First-principles data

## lanthanum palladium platinum boride (LaPdPt<sub>3</sub>B) [P6/mmm]
DFT (r2SCAN) results
computed energy gap: 0.00 eV

## Ba<sub>4</sub>AsSe<sub>3</sub> [I4/mmm]
hybrid DFT (HSE06) results
computed energy gap: 0.00 eV

## calcium copper thorium sulfide (Ca<sub>2</sub>Cu<sub>2</sub>ThS<sub>5</sub>) [C2/m]
DFT (r2SCAN) results
computed energy gap: 1.18 eV

## rubidium calcium tantalum oxide (Rb<sub>2</sub>CaTa<sub>2</sub>O<sub>7</sub>) [I4/mmm]
hybrid DFT (HSE06) results
computed energy gap: 3.59 eV

## Mg<sub>2</sub>TeSe [I-42d]
hybrid DFT (HSE06) results
computed energy gap: 3.27 eV

## RbCrTeO6 [P312]
hybrid DFT (HSE06) results
computed energy gap: 2.61 eV

## Yb(SeO<sub>3</sub>)Cl [Pnma]
hybrid DFT (HSE06) results
computed energy gap: 4.09 eV

## Pb2ScPaO6 [C2/m]
hybrid DFT (HSE06) results
computed energy gap: 2.93 eV

## Na3Nd2AcTe6 [C2/m]
hybrid DFT (HSE06) results
remark: 4f levels left out
computed energy gap: 1.93 eV

## In<sub>2</sub>HfBr<sub>5</sub>Cl [I4mm]
hybrid DFT (HSE06) results
computed energy gap: 3.56 eV

## HgNpGe<sub>2</sub>O<sub>8</sub> [C2/m]
DFT (r2SCAN) results
computed energy gap: 1.78 eV

## strontium rhodium silver carbide (Sr<sub>2</sub>RhAgC) [P4/mmm]
hybrid DFT (HSE06) results
computed energy gap: 0.00 eV

## Ni<sub>5</sub>GeP<sub>2</sub> [Immm]
hybrid DFT (HSE06) results
computed energy gap: 0.00 eV

## rubidium sodium cerium chloride (RbNaCeCl<sub>6</sub>) [P-31c]
hybrid DFT (HSE06) results
computed energy gap: 3.33 eV

## Tl2OsBr4F2 [C2/m]
hybrid DFT (HSE06) results
computed energy gap: 2.03 eV

## sodium indium molybdenum fluoride (Na<sub>2</sub>InMoF<sub>8</sub>) [Cmmm]
hybrid DFT (HSE06) results
computed energy gap: 3.08 eV

## lanthanum aluminum selenide (LaAlSe<sub>2</sub>) [Pm]
hybrid DFT (HSE06) results
computed energy gap: 0.63 eV

## SbAs<sub>2</sub>P [R3m]
hybrid DFT (HSE06) results
computed energy gap: 0.00 eV

## CaNiRhO4 [C2/c]
hybrid DFT (HSE06) results
computed energy gap: 1.03 eV

## FrAsCl<sub>6</sub> [C2/c]
r2SCAN+rVV10 results
computed energy gap: 1.57 eV

## Ba<sub>6</sub>Ag<sub>2</sub>Al intermetallic [Fmmm]
r2SCAN+rVV10 results
computed energy gap: 0.00 eV

## BaAu2As2 [P21/m]
DFT (r2SCAN) results
computed energy gap: 0.00 eV

## RbK2SbF6 [R3]
DFT (r2SCAN) results
computed energy gap: 5.04 eV

## scheelite-type cesium pertechnetate [I4<sub>1</sub>/a]
hybrid DFT (HSE06) results
computed energy gap: 5.07 eV